First-principles data

Within DFT-PBE, LiCuAg6O4 (space group #23) (remark: doubtful: the cell and its end members may not have kept one structure) is found to have an energy of mixing ΔE_mix (reference states: LiAg3O2 and CuAg3O2, both in space group Ibam) of 5.937 meV/atom.